Simulation summary

Crystal	Space group	Case	Functional	Signed HSE06+SOC energy gap of the underlying bands (negative = overlap) [eV]
tetragonal SrCa(O$_{2}$)$_{2}$	P4/mmm	temperature: 600, bands: hse06, doping: 19	r2SCAN's bands fitted to HSE06's (with spin-orbit coupling)	4.76
alpha-Ag$_{3}$VO$_{4}$	-	temperature: 900, bands: hse06, doping: 19	r2SCAN's bands fitted to HSE06's (with spin-orbit coupling)	2.03
tetragonal LaCuOTe	P4/nmm	temperature: 600, bands: hse06, doping: 19	r2SCAN's bands fitted to HSE06's (with spin-orbit coupling)	2.00
triclinic BiZn$_{2}$VO$_{6}$	P$\bar{1}$	temperature: 600, bands: hse06, doping: 19	r2SCAN's bands fitted to HSE06's (with spin-orbit coupling)	3.98
Bi2MgTe4	R-3m	temperature: 900, bands: hse06, doping: 20	r2SCAN's bands fitted to HSE06's (with spin-orbit coupling)	0.19
zinc blende CdS	-	temperature: 600, bands: hse06, doping: 21	r2SCAN's bands fitted to HSE06's (with spin-orbit coupling)	2.09
monoclinic Cs$_{2}$Ti$_{4}$O$_{9}$	C2/m	-	r2SCAN's bands fitted to HSE06's (with spin-orbit coupling)	4.75
chalcopyrite CdSiAs$_{2}$	-	temperature: 600, bands: hse06, doping: 20	r2SCAN's bands fitted to HSE06's (with spin-orbit coupling)	1.64
monoclinic Zn$_{2}$Si$_{2}$SbAs$_{3}$	C2	temperature: 600, bands: hse06, doping: 20	r2SCAN's bands fitted to HSE06's (with spin-orbit coupling)	1.30
RbCu3Se2	P-3m1	temperature: 600, bands: hse06, doping: 19	r2SCAN's bands fitted to HSE06's (with spin-orbit coupling)	2.60
orthorhombic Cu$_{2}$CdSiTe$_{2}$Se$_{2}$	Fmm2	temperature: 600, bands: hse06, doping: 19	r2SCAN's bands fitted to HSE06's (with spin-orbit coupling)	1.08
trigonal MgZn$_{2}$P$_{2}$	P$\bar{3}$m1	temperature: 900, bands: hse06, doping: 21	r2SCAN's bands fitted to HSE06's (with spin-orbit coupling)	1.22